{"compound": "rock-salt HfC", "space_group": "Fm-3m", "system": "(110) surface, 8.2 Å film", "method": "WC", "remark": "doubtful: it includes the strain energy of another functional's geometry", "E_surf [J/m²]": 3.9, "experimental value": "HfC (phase not stated): mean surface energy 2.13 J/m² (1723 K, multiphase equilibrium)"}